## Sc5SeS5 [P-1]
DFT-HSE06 results
remark: doubtful: it includes the strain energy of another functional's geometry
formation energy from the elements: -2.1 eV atom⁻¹

## TaSe3 [P21/m], sheet, 1 layer
rev-vdW-DF2 results
formation energy from the elements: -0.6 eV atom⁻¹

## NbW4S5Se5 [Cm], sheet, 1 layer
rVV10 results
formation energy from the elements: -0.6 eV atom⁻¹

## zirconium tin selenide ZrSnSe4 [Cmc21, no. 36], isolated sheet, 1L
DFT (LDA) results
remark: doubtful: it includes the strain energy of another functional's geometry
formation energy from the elements: -0.8 eV atom⁻¹

## cobalt selenide CoSe [R-3m, no. 166], isolated sheet, 1L
DFT-r2SCAN results
remark: doubtful: it includes the strain energy of another functional's geometry
formation energy from the elements: -0.1 eV atom⁻¹

## Cd4ZnSSe4 [R3m, no. 160]
DFT-HSE06 results
formation energy from the elements: -0.8 eV atom⁻¹

## Cs3RbPd2H8 [P-4]
DFT-HSE06 results
remark: doubtful: it includes the strain energy of another functional's geometry
formation energy from the elements: -0.4 eV atom⁻¹

## Rh4CoGa5 [P4/mmm]
DFT-PBEsol results
formation energy from the elements: -0.6 eV atom⁻¹

## KLiCrO4 [I-4]
DFT-PBEsol results
formation energy from the elements: -2.0 eV atom⁻¹

## Mg3ZrCu4 [R-3m]
DFT-PBEsol results
formation energy from the elements: -0.1 eV atom⁻¹

## Zr3GeS2Se6 [P1, no. 1]
rev-vdW-DF2 results
formation energy from the elements: -1.1 eV atom⁻¹

## yttrium indium phosphide Y2InP [R-3m, no. 166]
SevenNet-0 (machine-learned potential) results
formation energy from the elements: -1.0 eV atom⁻¹

## Ba-In-Al compound Ba2In5Al3 [P-4m2, no. 115]
DFT-r2SCAN results
formation energy from the elements: -0.4 eV atom⁻¹

## InGa2B2Sb5 [R3m]
DFT-PBEsol results
formation energy from the elements: 0.3 eV atom⁻¹

## Ni4AgAl5 [P4/mmm]
DFT (LDA) results
remark: doubtful: it includes the strain energy of another functional's geometry
formation energy from the elements: -0.6 eV atom⁻¹

## cesium copper arsenide Cs2CuAs [Cmcm, no. 63]
DFT-HSE06 results
formation energy from the elements: -0.4 eV atom⁻¹

## scandium gallium aluminum nitride Sc2GaAl2N5 [R-3m, no. 166]
MS1 results
remark: doubtful: it includes the strain energy of another functional's geometry
formation energy from the elements: -1.2 eV atom⁻¹

## Cd5Se2STe2 [Imm2, no. 44]
DFT-PBEsol results
formation energy from the elements: -0.5 eV atom⁻¹

## Sr-Au-Sn compound SrAuSn2 [Cmcm, no. 63]
BLYP results
remark: doubtful: it includes the strain energy of another functional's geometry
formation energy from the elements: -0.5 eV atom⁻¹

## Mg-La-Y-Ag compound Mg3LaY2Ag3 [Amm2, no. 38]
PET-OMat-S (machine-learned potential) results
formation energy from the elements: -0.3 eV atom⁻¹

## Mg-Sc-Al compound MgSc4Al5 [P4/mmm, no. 123]
PET-OMAD-S (machine-learned potential) results
formation energy from the elements: -0.4 eV atom⁻¹

## manganese cobalt oxide MnCoO4 [C2/m, no. 12], isolated sheet, 1L
DFT-r2SCAN results
remark: doubtful: it includes the strain energy of another functional's geometry
formation energy from the elements: -1.4 eV atom⁻¹

## gadolinium yttrium niobium oxide GdYNb2O8 [I-4m2, no. 119]
DFT-PBEsol results
formation energy from the elements: -3.2 eV atom⁻¹

## hafnium nickel germanide HfNiGe2 [Pmn21, no. 31]
MACE-MPA-0 (machine-learned potential) results
formation energy from the elements: -0.4 eV atom⁻¹

## Co-Ag-Cu compound CoAg2Cu [Pmm2, no. 25]
optB88-vdW results
remark: doubtful: it includes the strain energy of another functional's geometry
formation energy from the elements: 0.3 eV atom⁻¹

## Mn-Co-Ni compound Mn4CoNi15 [P4/mmm, no. 123]
DFT-PBEsol results
formation energy from the elements: -0.1 eV atom⁻¹

## Rh-Ni-Al compound Rh2NiAl [Fm-3m, no. 225]
DFT-PBEsol results
formation energy from the elements: -0.5 eV atom⁻¹

## ZnCdIn2Ga2Se4Te4 [C2]
DFT-PBEsol results
formation energy from the elements: -0.4 eV atom⁻¹

## TiNb3C2N2 [I4/mmm]
DFT-HSE06 results
remark: doubtful: it includes the strain energy of another functional's geometry
formation energy from the elements: -1.0 eV atom⁻¹

## Ta2MoS5Se [Cm, no. 8]
r²SCAN+D3(BJ) results
formation energy from the elements: -1.1 eV atom⁻¹

## Bi5SbSe2Te7 [Cm, no. 8], isolated sheet, 1L
r²SCAN+D3(BJ) results
formation energy from the elements: -0.2 eV atom⁻¹

## Co-Cu compound Co3Cu [R-3m, no. 166]
r²SCAN+rVV10 results
remark: doubtful: it includes the strain energy of another functional's geometry
formation energy from the elements: 0.1 eV atom⁻¹